Cd₄SSeTe₂ in I4̄2m, arsenic-on-selenium substitution, 1 in 4 by r2SCAN => total magnetization of the cell 0.993 μB, maximum local spin moment 0.253 μB
Ti₃AlGa intermetallic in Cm by N12 (remark: doubtful: it includes the strain energy of another functional's geometry) => excess enthalpy over a mechanical mixture of R3̄m Ti₃Al₂ and R3̄m Ti₃Ga₂ 8.009 meV/atom
LaPdSn intermetallic in P6̄2m, (101̄0) surface, 6.6 Å film by PBEsol (remark: doubtful) => mean density of states in a window of roughly ±0.2 eV centred on EF 0.791 states/eV per atom
lanthanum silver antimonide (La₅Ag₂Sb) in I4/mcm, copper-on-silver substitution, 1 in 8 by r2SCAN => energy of substitution 0.16 eV